How well do first-principles methods describe Ge2As2Te5 (P-3m1)?

### Lattice constant c
| source | value | notes |
|---|---|---|
| measured | 17.01 Å | trigonal |
| rVV10 | 16.92 Å | calculated |
| r2SCAN+rVV10 | 16.87 Å | calculated |
| rev-vdW-DF2 | 16.68 Å | calculated |

### Lattice constant a
| source | value | notes |
|---|---|---|
| measured | 4.084 Å | trigonal |
| r2SCAN+rVV10 | 4.113 Å | calculated |
| rev-vdW-DF2 | 4.149 Å | calculated |
| rVV10 | 4.224 Å | calculated |

### Density
| source | value | notes |
|---|---|---|
| measured | 6.3 g/cm³ | trigonal, X-ray density |
| vdW-DF-cx | 6.44 g/cm³ | calculated |
| r2SCAN+rVV10 | 6.31 g/cm³ | calculated |
| r2SCAN+D4 | 6.28 g/cm³ | calculated |
| HSE06+D3 | 6.77 g/cm³ | calculated |
| vdW-DF3-opt2 | 6.18 g/cm³ | calculated |
| rev-vdW-DF2 | 6.233 g/cm³ | calculated |
| rVV10 | 5.924 g/cm³ | calculated |
| optB86b-vdW | 6.26 g/cm³ | calculated |